Simulation summary

Calculations on the (100) surface of BaCuCoF6 in C2 (8.4 Å film) with HSE (remark: doubtful) yield an ionization potential of 7.20 eV.
Calculations on the BaAl2S4 (100) surface in I422, No. 97 (thickness t = 11.5 Å) with r²SCAN+D4 yield an ionization potential of 6.38 eV.
Calculations on the K2TlPO4 (100) surface in Imm2, No. 44 (thickness t = 8.5 Å) with DFT-LDA yield an ionization potential of 5.06 eV.
Calculations on a 2D form of ordered PtS0.5Se1.5 with HSE (remark: doubtful) yield an ionization potential of 6.41 eV.
With GGA-PBEsol, we obtain for the MgZn2Te3 (110) surface in C222_1, No. 20 (thickness t = 11.8 Å) an ionization potential of 5.55 eV.
With SCAN, we obtain for the CsNaZnS2 (100) surface in C2/c, No. 15 (thickness t = 10.0 Å) an ionization potential of 4.81 eV.
With r²SCAN, we obtain for the Ba2SbSnP (010) surface in P2_1/m, No. 11 (thickness t = 9.2 Å) an ionization potential of 3.61 eV.
Calculations on the (11-20) surface of YAlCO in R-3m (5.2 Å film) with r²SCAN+D3(BJ)-ATM yield an ionization potential of 3.34 eV.
Calculations on the Rb2NaZrOF5 (100) surface in I4mm, No. 107 (thickness t = 12.3 Å) with GGA-PBEsol yield an ionization potential of 6.27 eV.
With r²SCAN, we obtain for the chalcopyrite CdSiSb2 (110) surface (thickness t = 4.5 Å) an ionization potential of 5.20 eV.
With GGA-PBEsol, we obtain for the Fr2Zn2Te3 (010) surface in C2/m, No. 12 (thickness t = 6.7 Å) (remark: doubtful: the cell's symmetry or starting geometry may have kept it from a lower structure) an ionization potential of 3.99 eV.
Calculations on the ordered Cd0.5Zn0.5S (110) surface in Pmn2_1, No. 31 (thickness t = 13.7 Å) with HSE yield an ionization potential of 6.57 eV.
Calculations on the Cs4RuO4 (001) surface in I4/m, No. 87 (thickness t = 5.9 Å) with GGA-PBEsol (remark: not the ground state) yield an ionization potential of 1.79 eV.
Calculations on the SrSeO4 (001) surface in Cmcm, No. 63 (thickness t = 11.3 Å) with r²SCAN yield an ionization potential of 7.57 eV.
With vdW-DF3-opt2, we obtain for the BaTiF6 (11-20) surface in R-3m, No. 166 (thickness t = 7.4 Å) an ionization potential of 9.40 eV.
Calculations on the SrAl2As2 (11-20) surface in P6_3/mmc, No. 194 (thickness t = 8.0 Å) with PBEsol+D3(BJ) yield an ionization potential of 3.27 eV.
With HISS+SOC, we obtain for the CsGaH4 (100) surface in Pnma, No. 62 (thickness t = 4.9 Å) an ionization potential of 7.53 eV.
With DFT-LDA, we obtain for a 2D form of AuHS in Aem2, No. 39 (number of layers: 1) an ionization potential of 4.98 eV.
With r²SCAN, we obtain for the Sr2SiO4 (001) surface in Fddd, No. 70 (thickness t = 16.1 Å) an ionization potential of 6.02 eV.
With r²SCAN, we obtain for the BaSrZnP2 (110) surface in Cmc2_1, No. 36 (thickness t = 8.2 Å) an ionization potential of 2.85 eV.
Calculations on the ordered Ba0.25Sr0.75S (110) surface in P4/mmm, No. 123 (thickness t = 9.1 Å) with r²SCAN+D3(BJ) yield an ionization potential of 4.49 eV.
Measurements on ZnO (P63mc) find an ionisation energy of 7.7 eV (hole-blocking layer, quoted as HOMO level). With HISS, we obtain for the ZnO (11-20) surface in R3m, No. 160 (thickness t = 6.4 Å) an ionization potential of 7.46 eV.
Calculations on the Ga2Si2O7 (110) surface in C2/m, No. 12 (thickness t = 14.5 Å) with r²SCAN+D4 yield an ionization potential of 8.26 eV.
With GGA-PBEsol, we obtain for the (100) surface of MgCdZn3Te5 in Imm2 (4.4 Å film) an ionization potential of 5.35 eV.